At the optB88-vdW//r2SCAN+rVV10 level, HfCl4 adsorbed on a full inhibitor layer of acetic acid (bound by AcOH → C2H3O2* + H*; 3.2 per nm²) on clean (001) surface of C54-TiSi2 (1.57 nm² supercell) (remark: not checked against measurements; the slab has a lower form) shows a molecular adsorption energy (negative if bound) of -1.66 eV.
According to transition-state theory on r2SCAN+rVV10, Mo(CO)6 adsorbed on a full inhibitor layer of acetic acid (bound by AcOH + NH2* → C2H3O2* + NH3; 4.3 per nm²) on amorphous Si3N4 with 4.3×10¹⁴ cm⁻² NH2 and 4.3×10¹⁴ cm⁻² NH (1.16 nm² supercell) (remark: not checked against measurements; one patch of a glass that a learned potential made; the slab has a lower form; with estimated vibrations) has a Arrhenius activation energy of molecular desorption (250 °C) of 0.50 eV, a log10 of the prefactor of molecular desorption in s⁻¹ (250 °C) of 16.4, a log10 of the rate constant of molecular desorption in s⁻¹ (150 °C) of 10.4, a log10 of the rate constant of molecular desorption in s⁻¹ (250 °C) of 11.6 and a log10 of the rate constant of molecular desorption in s⁻¹ (350 °C) of 12.3.
According to r2SCAN, the H interstitial in germanium-I (at the measured lattice, charge -1, C3v symmetry, local vibrational mode: the 2nd highest of 2, a bend or wag of H across its bond to Ge, 2-fold degenerate) (remark: the cell may be too small) has a harmonic wavenumber of 744 cm-1, a harmonic wavenumber (64-site cell, one k-point) of 770 cm-1 and a harmonic wavenumber (D in place of the defect's H) of 529 cm-1.
At the optB88-vdW//rev-vdW-DF2 level, Cp(ads) → cyclo[CCHCHCHCH](ads) + H(ads) on the Co(0001) surface (remark: the same calculation in rev-vdW-DF2 missed its lab check) shows an activation barrier from the adsorbed reactant of 1.16 eV.
At the CCSD(T)//PBE0-D3(BJ) level, the gas-phase reaction SbH2(NMe2) → SbH2 + NMe2 (remark: not checked against measurements) shows a bond dissociation enthalpy at 298 K of 207.1 kJ/mol.
At the LAK on r2SCAN geometries level, a Ga atom (bonded to 4 O; 2.22 Å from the defect) at interstitial H (charge -1; as H on metal; nearest metals Zn at 1.6 Å, Ga at 2.2 Å, Zn at 2.7 Å, Ga at 2.9 Å and In at 3.0 Å) in amorphous 1:3:2 indium-gallium-zinc oxide (remark: such values missed their lab check; a learned potential made the glass; usually not the lowest form at this charge) shows a quadrupole coupling C_Q of ⁷¹Ga of -15.3 MHz.
According to PBE0-D3(BJ)//ωB97X-D3(BJ), gaseous SbH2Et (name: ethyldihydridoantimony) (remark: not checked against measurements; the ion is at best metastable) has an adiabatic electron affinity of -0.63 eV and an anion vertical detachment energy of 0.35 eV.
At the r2SCAN molecular dynamics level, the O recoil in Al2O3 (alumina) (corundum structure, PKA coordinated by 4 Al, 190-atom supercell at 0 K, recoil direction [-0.23 1 -0.77 0.51], 55° from the direction to a bonded neighbor, impact parameter 0.7 Å with the O atom 2.6 Å ahead) shows a greatest kinetic energy of any other atom (after a recoil of 35.7 eV) of 6.6 eV, a greatest kinetic energy of any other atom (after a recoil of 39.1 eV) of 7.8 eV and a greatest kinetic energy of any other atom (after a recoil of 42.8 eV) of 9.0 eV.